Simulation summary

Crystal & Space group & Functional & Electron effective mass m* [m₀] \\
\hline
AgAsO$_3$ & C2/m & r²SCAN & 0.28 \\
LuSc$_2$AlO$_6$ & R3 & r²SCAN & 1.85 \\